Computed values

Crystal  Symmetry  Case  Theory  Remark  Binding energy E$_b$ between the vacancy and the F interstitial (zero-point vibrations omitted, positive if binding is favourable) [eV]  Vacancy trap binding energy for the fluorine interstitial (attraction positive, r2SCAN ZPVE included) [eV]
MoC  P-6m2  F trapped at a vacancy of C, F next to 6 Mo and 8 C  RPBE on rescaled r2SCAN geometries  not checked against measurements  4.46  4.47